Calculated properties

| formula | space group | system | method | result |
|---|---|---|---|---|
| B3 AlP | - | (110) slab, 3.8 Å film | LDA | mean NN distance 2.276 Å; film thickness (nucleus to nucleus) 2.281 Å; closest atom–atom distance 2.276 Å |
| Co2GaAl intermetallic | - | (110)-oriented slab, about 8 Å thick, with Zn for the outermost Al | GGA-PBEsol | mean NN distance 2.422 Å; geometric thickness (center to center of the outermost atoms) 6.432 Å; substituent–host NN distance in the slab 2.474 Å |
| orthorhombic WMo intermetallic | Cmme | (110) slab, 9.0 Å film | GGA-PBEsol | mean NN distance 2.577 Å; film thickness (nucleus to nucleus) 7.345 Å; closest atom–atom distance 2.486 Å |
| Fe2P-type BaCl2 | - | (10-10) slab, 6.9 Å film | GGA-PBEsol | mean NN distance 2.980 Å; film thickness (nucleus to nucleus) 6.880 Å; closest atom–atom distance 2.902 Å |